compound & case & functional & remark & TS energy relative to separated reactants [eV] & energy barrier with respect to the adsorbed state [eV] \\
\hline
non-crystalline SiO$_{2}$ with 4.1 surface OH groups per square nanometer & reaction [C2H3O2]* + Mo(cht)(CO)3 → [C2H3O2]Mo(cht)(CO)2* + CO (Mo(cht)(CO)3 = tricarbonyl(cycloheptatriene)molybdenum) at a full inhibitor layer of acetic acid (bound by AcOH + OH* → C2H3O2* + H2O; 3.4 per nm²), less one molecule per cell,, 1.45 nm² of surface per supercell & ωB97M-V//r2SCAN+rVV10 & not checked against measurements; an unconfirmed saddle; one patch of a glass that a learned potential made; the slab has a lower form & 0.79 & 1.62 \\